Calculated properties

Crystal & Space group & Case & Theory & Remark & Result \\
\hline
Ag1 As1 Au1 O4 P1 & Pm, No. 6 & - & HSE06+D3(BJ) & doubtful: it includes the strain energy of another functional's geometry & mixing energy relative to AgAuP$_{2}$O$_{4}$ and AgAuAs$_{2}$O$_{4}$ in the Pm structure 16.92 meV/atom \\
Rh8 W1 & - & slab cut parallel to the (110) plane, approximately 11 Å thick, {100} in cubic notation & PBEsol & - & work function 4.97 eV \\
SrPd2Si2 & I4/mmm & (100) surface, 6.4 Å film & HSEsol & - & density of states within about 0.2 eV of the Fermi energy 0.357 states/eV per atom \\
Fe1 Nb1 P1 (010) & Pnma, No. 62 & t$_{film}$ = 7.1 Å & PBEsol & - & density of states within about 0.2 eV of the Fermi energy 0.942 states/eV per atom; spin polarization near E$_{F}$ -14.39 %; maximum spin magnetic moment on a single atom 1.436 μB \\